Simulation summary

Task: estimate the DFT (r2SCAN) result for tetragonal Al2Hg2Sr (I4/mmm, tetragonal).
Answer: solar absorptance of a flat surface 39 %, negative of the ratio of the real to the imaginary part of the permittivity at 555 nm 0.24, reflectance at 555 nm 61 %, light transmittance τ_v of a layer of thickness 10 nm under daylight illumination 17 %, absolute reflectance anisotropy between polarizations at 555 nm 7 points and principal plasma energy ratio ħω_p,mid/ħω_p,max 1

Q: What does DFT-PBEsol give for tetragonal MgPd2Zn (P4/mmm, tetragonal)?
A: The magnetization M is 0.00 μ_B/atom.

Q: What does G0W0 from r2SCAN give for triclinic As8O11 (P1, triclinic)?
A: The theoretical G0W0 band gap to which the spectrum is shifted is 4.16 eV and the theoretical G₀W₀ quasiparticle band gap is 4.16 eV.

Task: estimate the r2SCAN+rVV10 result for tetragonal Te2Tm (P4/nmm, tetragonal).
Answer: atomic volume 28.0 Å3/atom

Q: What does DFT (r2SCAN) give for Pd2Be (I4/mmm)?
A: The electrical resistivity at 300 K is 3.4 μΩ cm.

Q: What does PBEsol, Reuss's bound at 300 K give for hexagonal As2Au3Ca3Sn (P-62m, hexagonal)?
A: The B_R (300 K, PBEsol) is 69 GPa.

Q: What does DFT (r2SCAN) give for TiWTc2 (Fm-3m)?
A: The ρ(300 K) for 8 nm × 8 nm wire from r2SCAN is 31.1 μΩ cm.

Task: estimate the DFT-PBEsol result for cubic OsRuSi2 (Fm-3m, cubic) (wavelength: 633, thickness: 10).
Answer: b* value -5, C* (CIE L*C*h) 5, solar absorptance of a flat surface 47 %, light transmittance τ_v of a layer of thickness 10 nm under daylight illumination 33 %, photon-energy span of the hyperbolic band 0.00 eV and absolute reflectance anisotropy between polarizations at 633 nm 0 points